{"compound": "ScInTe3", "space_group": "R3m", "system": "bands: hse06, direction: fastest, kelvin: 300, field: 100, length: 50", "method": "ensemble Monte Carlo (on r2SCAN's valleys corrected by HSE06)", "μ_e along the field (Monte Carlo) [cm2/V·s]": 110}